Crystal  Symmetry  System  Theory  Remark  Calculated bandgap energy [eV]
Sr2RuGaO6  Fm-3m  -  HSE12s  not the ground state  2.6
Al1 In1 N4 Sc2  P4mm  -  TPSSh  -  1.0
MgZnSSe  Pmm2  at 2 GPa  DD-r2SCANH  -  3.9
C1 Ge1 Sn6  P3m1  (0001) in-plane biaxial strain of +2.4%  PBEsol  -  0.0
Fe1 Os1 Ta1 Zn1  Imm2  -  HSE06  -  0.0
LuAP  P2₁/m  lattice fixed to that of ScAlO₃  HSE06  -  6.5
K1 La1 O6 Ti2  Imm2  -  HSE06  -  3.5
As1 Ca4 F2 P1  Pmm2  -  HSE06  -  1.7